FO2RbS in #11; HSE06; computed largest energy gap near the Fermi level 5.768 eV; computed electronic gap between occupied and empty levels 5.768 eV
Mo4SSe7 in #156; MS2; computed largest energy gap near the Fermi level 0.633 eV; computed electronic gap between occupied and empty levels 0.633 eV